compound	case	method	remark	thermodynamic transition level ε(+1/-1) relative to the valence band maximum of amorphous Al$_2$O$_3$ [eV]
interstitial hydrogen near the interface between amorphous Al$_2$O$_3$ and the underlying amorphous SiO$_2$	3.5 Å into the amorphous SiO2 from interface 2, bonded to 1 O at charge +1, bonded to 2 Al at charge -1	HISS	one site in one model; not converged with the cell's size; its depth differs with its charge; the same calculation in HSE06 missed its lab check	4.37